Simulation summary

crystal & case & theory & remark & ⁶⁷Zn NMR quadrupolar coupling parameter C_Q [MHz] & electric-field-gradient (EFG) asymmetry η \\
\hline
non-crystalline InGaZnO$_4$ formed by cooling at 270 kelvin per picosecond & Zn atom (neighbours O at 1.85, 1.93, 2.06 and 2.16 Å; nearest metal In at 2.98 Å; 2.73 Å from the defect) at interstitial H (charge +1; as a hydroxyl; nearest metals Zn at 2.6 Å, Zn at 2.6 Å, Zn at 2.7 Å, In at 2.9 Å and Ga at 3.1 Å) & HSE06 on r2SCAN geometries & such values missed their lab check; a learned potential made the glass & -34.7 & 0.67 \\